Calculated properties

According to r2SCAN+rVV10, dicobalt hexacarbonyl tert-butylacetylene adsorbed on amorphous SiO2 with 4.1 OH per nm² (molecularly adsorbed at 0.69 per nm²) (remark: one small patch, and a learned potential made the glass; the surface is metastable, as it has a lower form) has a min. nonbonded d(Co···H), Co in adsorbate, H in surface of 2.90 Å and a largest Δd(Co-C) on adsorption of 0.033 Å.